First-principles data

Compound	Space group	Case	Theory	C44 [GPa]	Hill-averaged Poisson ratio	Longitudinal wave velocity of the polycrystalline aggregate [km s⁻¹]	Aggregate shear-wave velocity VS [km s⁻¹]	Debye temperature (elastic) [K]
pseudocubic cadmium indium selenide	-	-	PET-OMat-S (machine-learned potential)	18.85	0.280	3.035	1.678	178.4
B2 VRu	-	-	LDA	111.7	0.363	6.422	2.980	426.9
CdZn5S5Se	No. 156	-	PET-OMAD-S (machine-learned potential)	24.13	0.319	4.887	2.520	306.4
AgInSn	No. 216	constrained to the CuInSn lattice	r²SCAN	19.07	0.432	4.096	1.420	173.2